gas-phase dissociation AlCl(NEt2) → AlCl + NEt2 by PBE0-D3(BJ)//ωB97X-D3(BJ) (remark: not checked against measurements) -> 0 K bond dissociation energy 1.88 eV
low-density non-crystalline InGaZnO4 (mass density 5.24 g/cm³), O atom (neighbours Zn at 1.91 Å (which has 3 O), Ga at 1.91 Å (3 O), Zn at 1.92 Å (4 O), Zn at 2.11 Å (4 O); 2.74 Å from the defect) at an O vacancy (charge 0; the missing O was bonded to 1 In, 1 Ga and 1 Zn; nearest metals In at 1.4 Å, Ga at 1.4 Å, Zn at 2.6 Å, Zn at 3.4 Å and Zn at 3.5 Å) by HSE06 ΔSCF on r2SCAN geometries (remark: not checked against measurements; a learned potential made the glass) -> ΔEB(O 1s) with respect to the pristine-film O average 0.37 eV